Q: What does r2SCAN give for RbO<sub>2</sub>Cl in Cmcm (+1% biaxial strain in the (001) plane, other dimensions held)?
A: The strain energy is 0.629 meV per atom and the half-trace of the in-plane stress tensor (compression negative) is 0.489 GPa.

Task: estimate the PET-OMAD-S+D3(BJ) (machine-learned potential) result for Cs2SrF4 in I4/mmm (+1% biaxial strain in the (001) plane, other dimensions held).
Answer: strain energy 1.259 meV per atom and half-trace of the in-plane stress tensor (compression negative) 0.861 GPa

Q: What does PET-OMat-S (machine-learned potential) give for TaPd<sub>2</sub>Al in P4/mmm (+1% biaxial strain in the (001) plane)?
A: The strain energy is 2.267 meV per atom and the half-trace of the in-plane stress tensor (compression negative) is 2.365 GPa.

Q: What does PET-OMat-S (machine-learned potential) give for Ba<sub>2</sub>CoGa in R3m (+1% uniaxial strain along [11-20])?
A: The strain energy is 0.227 meV per atom and the σ<sub>uniaxial</sub> (tensile > 0) is 0.200 GPa.

Q: What does r2SCAN give for Rb<sub>2</sub>SeCl<sub>4</sub>IBr in I4mm (+1.5% shear strain between [100] and [001])?
A: The strain energy is 0.153 meV per atom and the shear stress σ<sub>s</sub> is 0.119 GPa.

Task: estimate the r2SCAN+D3(BJ) result for K<sub>2</sub>SrSnS<sub>4</sub> in I-42m (-4.5% biaxial strain in the (001) plane, other dimensions held).
Answer: strain energy 23.64 meV per atom and half-trace of the in-plane stress tensor (compression negative) -3.632 GPa

Q: What does PET-OMat-S (machine-learned potential) give for wurtzite-derived BeSiN<sub>2</sub> (+1.6% biaxial strain in the (001) plane, other dimensions held)?
A: The strain energy is 8.002 meV per atom and the half-trace of the in-plane stress tensor (compression negative) is 9.082 GPa.

Q: What does PET-OMAD-S (machine-learned potential) give for rhombohedral Sb in R-3m (+2.25% shear strain between [1-100] and [0001])?
A: The strain energy is 1.467 meV per atom and the shear stress σ<sub>s</sub> is 0.692 GPa.

Task: estimate the WC result for AuBiS<sub>2</sub> in R-3m (+1.5% biaxial strain in the (0001) plane).
Answer: strain energy 1.764 meV per atom and half-trace of the in-plane stress tensor (compression negative) 0.637 GPa

Q: What does SevenNet-0 (machine-learned potential) give for Cu<sub>5</sub>Ge in R32 (+0.8% biaxial strain in the (0001) plane)?
A: The strain energy is 0.720 meV per atom and the half-trace of the in-plane stress tensor (compression negative) is 1.175 GPa.

Q: What does PET-OMat-S (machine-learned potential) give for NaCl-type MgSe (-3% uniaxial strain along [111])?
A: The strain energy is 6.146 meV per atom and the σ<sub>uniaxial</sub> (tensile > 0) is -3.071 GPa.

Q: What does PET-OMAD-S (machine-learned potential) give for GaBP<sub>2</sub> in P3m1 (+2.4% biaxial strain in the (10-10) plane)?
A: The strain energy is 12.93 meV per atom and the half-trace of the in-plane stress tensor (compression negative) is 5.267 GPa.

Q: What does r2SCAN give for Sc2AlN3 in I4/mmm (-1% biaxial strain in the (001) plane)?
A: The strain energy is 3.074 meV per atom and the half-trace of the in-plane stress tensor (compression negative) is -4.489 GPa.

Q: What does PBEsol give for CaO<sub>2</sub> in Immm (-2.25% biaxial strain in the (100) plane)?
A: The strain energy is 7.252 meV per atom and the half-trace of the in-plane stress tensor (compression negative) is -3.954 GPa.

Task: estimate the SevenNet-l3i5 (machine-learned potential) result for Zr<sub>2</sub>N<sub>2</sub>O in I4/mmm (+1.6% biaxial strain in the (001) plane).
Answer: strain energy 4.506 meV per atom and half-trace of the in-plane stress tensor (compression negative) 2.467 GPa

Q: What does PBEsol give for B<sub>5</sub>N<sub>4</sub>P in I-4 (+2.4% uniaxial strain along [001])?
A: The strain energy is 6.835 meV per atom and the σ<sub>uniaxial</sub> (tensile > 0) is 13.50 GPa.

Q: What does PBEsol give for Li<sub>2</sub>PbGeS<sub>4</sub> in I-42m (-2.4% uniaxial strain along [001])?
A: The strain energy is 1.458 meV per atom and the σ<sub>uniaxial</sub> (tensile > 0) is -1.003 GPa.

Q: What does PBEsol give for Ga<sub>2</sub>SeTe<sub>2</sub> in Imm2 (+3% biaxial strain in the (001) plane, other dimensions held)?
A: The strain energy is 11.77 meV per atom and the half-trace of the in-plane stress tensor (compression negative) is 1.995 GPa.

Task: estimate the PBEsol result for AgTeO in P1 (-3% biaxial strain in the (001) plane, other dimensions held).
Answer: strain energy 12.16 meV per atom and half-trace of the in-plane stress tensor (compression negative) -3.597 GPa

Q: What does PET-OMat-S (machine-learned potential) give for Ca4Bi2O in I4/mmm (+3% shear strain between [100] and [001])?
A: The strain energy is 1.902 meV per atom and the shear stress σ<sub>s</sub> is 0.759 GPa.

Task: estimate the PET-OMAD-S (machine-learned potential) result for NiAl<sub>3</sub> in C2/m (+2% uniaxial strain along [100], other dimensions held).
Answer: strain energy 2.235 meV per atom and σ<sub>uniaxial</sub> (tensile > 0) 2.484 GPa

Q: What does LDA give for CsPbTlCl<sub>6</sub> in P312 (+2% biaxial strain in the (11-20) plane, other dimensions held) (remark: doubtful: it relaxed to a cell whose proportions differ from the given one's by over 8%)?
A: The strain energy is 2.295 meV per atom and the half-trace of the in-plane stress tensor (compression negative) is 0.533 GPa.

Task: estimate the MACE-MPA-0 (machine-learned potential) result for CsCdTlCl6 in P312 (+0.75% biaxial strain in the (0001) plane).
Answer: strain energy 0.393 meV per atom and half-trace of the in-plane stress tensor (compression negative) 0.224 GPa

Task: estimate the PBEsol result for Ga<sub>2</sub>Al<sub>3</sub>PSb<sub>4</sub> in R3m (+1.5% shear strain between [0001] and [11-20]).
Answer: strain energy 0.534 meV per atom and shear stress σ<sub>s</sub> 0.422 GPa

Q: What does vdW-DF2 give for BeHg<sub>4</sub>Se<sub>5</sub> in I-4 (+1% biaxial strain in the (001) plane)?
A: The strain energy is 0.634 meV per atom and the half-trace of the in-plane stress tensor (compression negative) is 0.339 GPa.

Q: What does r2SCAN give for Be<sub>2</sub>Zn<sub>3</sub>CdSe<sub>2</sub>Te<sub>4</sub> in C2 (-1% uniaxial strain along [100])?
A: The strain energy is 0.400 meV per atom and the σ<sub>uniaxial</sub> (tensile > 0) is -0.498 GPa.

Q: What does PBEsol give for AgAlSiS<sub>4</sub> in I-4 (+1% biaxial strain in the (001) plane, other dimensions held)?
A: The strain energy is 1.114 meV per atom and the half-trace of the in-plane stress tensor (compression negative) is 0.821 GPa.

Q: What does r2SCAN give for zinc-blende CdTe in F-43m (+1.5% uniaxial strain along [110])?
A: The strain energy is 0.968 meV per atom and the σ<sub>uniaxial</sub> (tensile > 0) is 0.583 GPa.

Task: estimate the r2SCAN result for Ba2Bi2O2S3 in C2/m (-1.5% biaxial strain in the (100) plane).
Answer: strain energy 2.683 meV per atom and half-trace of the in-plane stress tensor (compression negative) -1.175 GPa

Q: What does LDA give for GeSi5 in P3m1 (-0.75% biaxial strain in the (0001) plane)?
A: The strain energy is 1.571 meV per atom and the half-trace of the in-plane stress tensor (compression negative) is -1.670 GPa.

Q: What does r2SCAN+rVV10 give for BN in Fmm2 (+2% biaxial strain in the (010) plane, other dimensions held) (remark: doubtful: two programs disagree under rev-vdW-DF2)?
A: The strain energy is 23.28 meV per atom.

Task: estimate the r2SCAN+D3(BJ) result for HfS<sub>3</sub> in P2<sub>1</sub>/m (-4.5% uniaxial strain along [010]).
Answer: strain energy 23.19 meV per atom and σ<sub>uniaxial</sub> (tensile > 0) -8.303 GPa